Computed values

compound  case  functional  remark  change in oxygen K-edge X-ray absorption onset energy from that of the same atom without the defect [eV]  change in oxygen K-edge X-ray absorption centroid energy from that of the same atom without the defect [eV]
a-InGaZnO4 obtained at a quenching rate of 270 K ps⁻¹  O atom (neighbours Zn at 1.85 Å (which has 3 O), In at 2.03 Å (4 O), In at 2.22 Å (6 O); 3.19 Å from the defect) at an O vacancy (charge +2; the missing O was bonded to 2 In and 1 Zn; nearest metals Zn at 2.0 Å, In at 2.0 Å, In at 2.6 Å, Ga at 3.1 Å and Ga at 3.2 Å)  r²SCAN with half a core hole  such values missed their lab check; a learned potential made the glass  -0.02  0.31